First-principles data

DD-r2SCAN predicts that Sb on Ga's site in zinc-blende GaAs [F-43m] (in its lowest form at each charge) has an isotropic principal value of the elastic dipole (positive if it expands the crystal) (charge 0) of 10.0 eV.